Calculated properties

* c-In2O3, N_{i} defect, charge +2, spin 1/2, about C1 symmetry, nucleus: In with 5 O at 2.08 to 2.20 Å, 3.49 Å from the atom with the most spin: HSE06 (remark: the isotropic part lacks core polarization) ¹¹⁵In hyperfine A-tensor eigenvalue with the smallest absolute value 7.14 MHz, principal ¹¹⁵In hyperfine coupling constant of intermediate magnitude 7.48 MHz, ¹¹⁵In HFC tensor principal value of greatest magnitude 12.1 MHz